{"formula": "CuAu-ordered Ga0.5Al0.5As", "sg": "P-4m2, No. 115", "xc": "r²SCAN", "atomic volume [Å³/atom]": 22.8}
{"formula": "CrRh4Pt4 intermetallic", "sg": "I4/mmm, No. 139", "xc": "r²SCAN", "atomic volume [Å³/atom]": 14.3}
{"formula": "Hf3Ti2Sn", "sg": "Cmmm", "xc": "r²SCAN", "atomic volume [Å³/atom]": 20.5}
{"formula": "Hg4NiF10", "sg": "C2/m", "xc": "r2SCAN+U", "atomic volume [Å³/atom]": 13.6}